First-principles data

1. Na₃MoN₃ (#9): r²SCAN formation energy per atom -0.55 eV per atom
2. Ra₃Pt₂ (#166): isotropic Eliashberg theory in PBEsol superconducting transition temperature from isotropic Eliashberg theory 0.0 K
3. VH₂ (#139): r²SCAN highest zone-centre vibrational wavenumber excluding the longitudinal-optical (LO) shift 1331 1/cm, min. optical phonon freq. 1084 1/cm, in-phase vibration frequency of H and its periodic replicas 1202 1/cm
4. RbCaI₃ (#62): r²SCAN fractional contribution of intermode tunnelling to κph at T = 300 K from the phonon Boltzmann equation in r2SCAN 31 %, κph anisotropy ratio (max/min, 300 K, r2SCAN-BTE) 2.73, fractional four-phonon contribution to the inverse lifetime of heat-carrying phonons at 300 K from Boltzmann transport theory at the r2SCAN level 24 %
5. MgBe₄S₅ (#36): r²SCAN total magnetic moment per atom 0.00 μ_B/atom
6. Cs₄Sn₂Bi₃As (#8): HSE calculated direct band gap 1.16 eV
7. Lu₂Sc₂NH₄ (#164), wavelength: 720, thickness: 10: PBE, from the optical spectrum intraband plasma frequency 2.36 eV
8. Al₄Sb₂O₉ (#55): r²SCAN formation energy per atom -2.69 eV per atom
9. LaCu₂Al₂ (#139): r²SCAN electrical resistivity at 300 K 19.4 micro-ohm cm
10. Ba₂PtBi₄ (#38): r²SCAN with spin-orbit coupling r2SCAN mean spin splitting at EF 147 meV
11. K₄ZnO₃ (#12): r²SCAN total magnetic moment per atom 0.00 μ_B/atom
12. AuHgP (#216): r²SCAN+rVV10 formation energy per atom 0.36 eV per atom